Simulation summary

Calculations on La8InAl2 in Immm with r2SCAN yield an occupation n_5p per In atom of 2.1, a centre of gravity of the occupied In 5p states with respect to the Fermi energy of -1.46 eV, an occupation n_3p per Al atom of 2.0 and a centre of gravity of the occupied Al 3p states with respect to the Fermi energy of -1.43 eV. With r2SCAN+U, we obtain for monoclinic Li₃Ni₂SbO₆ in No. 12 a magnitude of C_Q(Sb) of 33.4 MHz and a highest-frequency Sb NQR line of 9.08 MHz.